Simulation summary

B on Zn's site in MgZn3Se4 in P-43m (an ordered alloy) was studied in HSE06 hybrid DFT, where its nearest-neighbour B–Se distance, charge state +1 equals 2.12 Å and its B dopant offset from the lattice site at q = +1 equals 0.03 Å.